A Pb atom occupying a Mg lattice site in MgC2 (#136) (1 of 16 replaced) was studied in PBEsol, where its substitution energy E_sub equals 3.89 eV. An Ir atom occupying a W lattice site in WO3 (#113) (1 of 8 replaced) was studied in HSE06 (remark: doubtful: it includes the strain energy of another functional's geometry), where its substitution energy E_sub equals 8.00 eV. Within LDA, a Pb atom occupying a Tl lattice site in Na2AgTlF6 (#146) (1 of 4 replaced) is found to have a substitution energy E_sub of -1.08 eV. Within r2SCAN, La3Au8In3 (#12) is found to have a DOS near EF (about ±0.4 eV) of 0.499 states/eV per atom. the (110) HgPb2Br4 surface (#12) (4.2-Å-thick slab) was studied in HSE06 (remark: doubtful: it includes the strain energy of another functional's geometry), where its surface energy equals 0.08 J/m². the (100) MgZn2S3 surface (#36) (5.8-Å-thick slab) was studied in PBEsol+U, where its electron affinity equals 3.48 eV. As measured, undoped SnS2 (P-3m1) has a band gap of 2.2 eV (298 K, direct). Rh substituting for Sn in 2H-SnS2 (P-3m1) (1 in 9) was studied in r2SCAN+D3(BJ) (remark: doubtful: the cells may be in different spin or electronic states, so their differences needn't come from the stated change), where its computed max. energy gap near EF equals 1.592 eV. Sc2Co2Si (#71) was studied in HSE06 (remark: doubtful: it includes the strain energy of another functional's geometry), where its formation energy equals -0.36 eV per atom. Within r2SCAN, a neutral Gd antisite on the Pd site in GdPd2O4 (#88) (simulation box of 28 atoms) is found to have a DOS near EF (about ±0.4 eV) of 0.431 states/eV per atom, an electron spin polarization in an energy window around EF of 17.87 %, a net μ_spin per cell of 33.71 Bohr magnetons and a maximum spin magnetic moment on a single atom of 6.917 Bohr magnetons. Within HSE12s, a sheet of ZrSnSe4 is found to have a computed max. energy gap near EF of 1.179 eV and a computed E_gap (HOMO-LUMO) of 1.179 eV. MgAl2HfO6 (#146) was studied in r2SCAN-L (remark: doubtful), where its direction-averaged hole mass mh (harmonic mean) equals 1.187 m0. Tl4Cr2F2I3Cl3 (#5) was studied in SevenNet-l3i5 (machine-learned potential), where its polycrystalline transverse sound velocity equals 0.991 km/s and its θD^el equals 106.0 K. The neutral C interstitial in Zr10Si7 (#162) (34-atom simulation cell, Si-rich chemical potentials) was studied in PBEsol, where its formation energy E_f equals -0.95 eV. the (111) La2NiGa6 surface (#225) (10.2-Å-thick slab) was studied in HSE06, where its electron work function equals 3.82 eV. The (100) surface of HfRu2Si2 (I4/mmm) (8.1 Å film) was studied in r2SCAN+SOC, where its computed E_gap equals 0.00 eV. Within GW (G₀W₀@r2SCAN), MgZn3STe3 (#6) is found to have a computed max. energy gap near EF of 1.727 eV and a computed E_gap (HOMO-LUMO) of 1.727 eV. the (001) NaFeF3 surface (#62) (8.1-Å-thick slab) was studied in HISS, where its maximum spin magnetic moment on a single atom equals 3.619 Bohr magnetons. Within r2SCAN, WPd5Cu4 (P4/mmm) is found to have a DOS near EF (about ±0.4 eV) of 0.680 states/eV per atom. MgPtNiAl (#216) was studied in r2SCAN+rVV10, where its formation energy equals -0.70 eV per atom. Pd2NiTe4 (#12) was studied in MS0, where its DOS near EF (about ±0.2 eV) equals 0.525 states/eV per atom. Within PBEsol, the (001) ScTi5Co6 surface (#71) (18.9-Å-thick slab) is found to have an electron work function of 4.29 eV. HfNb2Sb (Cmcm) was studied in PET-MAD-S 1.6 (machine-learned potential), where its formation energy equals -0.35 eV per atom. Within PET-MAD-S 1.6 (machine-learned potential), the (10-11) Ta3Mo4 surface (#166) (11.4-Å-thick slab) is found to have a surface energy of 3.38 J/m². Within PBEsol, a neutral Al vacancy (site 3 of 3) in InAl5P6 (C222) (24-atom cell, from the pure elements) (remark: doubtful) is found to have a formation energy E_f of 4.87 eV. the (11-20) HgZn2S3 surface (#156) (3.9-Å-thick slab) was studied in HISS, where its computed direct band gap equals 3.548 eV. A Cu atom occupying a Fe lattice site in Ta3W2Fe (#123) (1 of 4 replaced) was studied in N12, where its DOS near EF (about ±0.4 eV) equals 0.749 states/eV per atom, its electron spin polarization in an energy window around EF equals 8.11 %, its net μ_spin per cell equals 1.121 Bohr magnetons and its maximum spin magnetic moment on a single atom equals 0.787 Bohr magnetons. Within PBEsol, CaTi2WO8 (C2/m) (remark: doubtful: two programs disagree under PBEsol) is found to have a lowest optical phonon frequency at Γ (imaginary shown as negative) of 68.04 1/cm. In8Al15GeP24 (R3) was studied in r2SCANh, where its computed max. energy gap near EF equals 1.444 eV, its computed E_gap (HOMO-LUMO) equals 0.519 eV and its maximum spin magnetic moment on a single atom equals 0.155 Bohr magnetons. Ir5Rh2Co7 (P3m1) was studied in PBEsol, where its formation energy equals 0.08 eV per atom. S substituting for As in chalcopyrite ZnSnAs2 (I-42d) (1 in 16) was studied in PET-OMAD-S (machine-learned potential), where its substitution energy E_sub equals -0.43 eV. A W atom occupying a Mo lattice site in Chevrel-phase Mo6BiSe8 (1 of 12 replaced) was studied in PBEsol, where its DOS near EF (about ±0.4 eV) equals 0.417 states/eV per atom. Cs3Bi3S3Te2Se (#8) was studied in HSE06, where its compression modulus equals 28 GPa.